First-principles data

| Formula | Space group | Case | Functional | Remark | Result |
|---|---|---|---|---|---|
| Zn-site Sn near the a-Al2O3/a-InGaZn4O7 interface | - | interface 2, depth 3.7 Å into a-InGaZn4O7, 5 oxygen neighbors | HSE06 | one site in one model; shallow levels aren't counted | lowest-formation-energy charge state across the whole amorphous InGaZn4O7 band gap 2 e |
| ordered GeSe0.75S0.25 | P-1 | Rh-on-Ge substitution, ordered alloy, host site 2i (neighbors: 1 × S, 2 × Se, ⟨d⟩ = 2.53 Å) | r2SCAN+rVV10 with HSE06 band edges | less sure for a partly filled d or f shell; a lower state may be missing; a charge may not be stable | (2-/-) charge transition level above the VBM 0.98 eV; (2-/-) charge transition level below the CBM 0.47 eV |
| hydroxyl-covered (0001) plane of α-phase Al2O3 with 15.3 × 10¹⁴ bridging OH groups per cm² | - | ordered monolayer of the aminosilane C15H33NSi (O-H* + R-SiMe2(NMe2) → O-SiMe2R* + HNMe2, R = undec-10-enyl), grafting density 2.56 molecules/nm², 2 per simulation cell | rev-vdW-DF2 | this kind of calculation missed its lab check | monolayer thickness (top atom of the uncoated surface to top atom of the molecules, excluding H) 10.0 angstrom |
| clean GaAs(111)B-2×2 | - | reaction P2(g) → P2* (adsorption of a growth species), 1.66 nm² cell | HSE06-D3(BJ)//r2SCAN+rVV10 | not checked against measurements; a bond of the slab itself opens | energy change on adsorption ΔE -1.34 eV |